Calculated properties

[PBE0@PBE] Si2COS [Cc, no. 9], under uniaxial strain of -0.8% in the [010] direction: theoretical bandgap energy = 4.48 eV
[SCAN] MnFeNi6 intermetallic [P4/mmm, no. 123], biaxial ε∥ = +1%, (001) plane: magnetic moment per atom = 1.36 μ_B/atom